Computed values

Task: estimate the DFT (r2SCAN) result for ordered In0.75Ga0.25P0.25Sb0.75 in R3m (pressure: 0.5 GPa).
Answer: density of states within about 0.2 eV of the Fermi level 0.030 states/eV per atom